DFT results

Crystal; System; Method; Remark; Energy of the exchange reaction between the bare film and HF, evolving H2O, per O replaced by 2 F (negative if exothermic) [eV]
unsupported 8-cation-layer Hf0.5Zr0.5O2 (100) slab cleaved from the tetragonal P42/nmc phase; indexing cell 3.6 × 3.6 × 5.2 Å, alternate-plane Hf/Zr order, substitution per face: 1 × (2 F for one O) per 37 Å²; r2SCAN on r2SCAN+rVV10 geometries; "not checked against measurements; the bare film is only metastable; it may have no barrier to the lower form; only metastable"; -3.180